Simulation summary

According to GFN1-xTB (tight binding), GaAl3P2As2 in Amm2 (at 4 GPa) has a volume of 20.7 Å³/atom.